First-principles data

r2SCAN+rVV10 gives the reaction O-H* + TiCl4 → O-TiCl3* + HCl (first ligand exchange) on hydroxylated rutile-phase SnO2(110) bearing 4.7 terminal and 4.7 bridging OH groups per nm² (lateral cell area of 1.29 nm²) (remark: sensitive to the slab's thickness) a Ti-O internuclear distance across the new bond in the optimized product structure of 1.73 Å.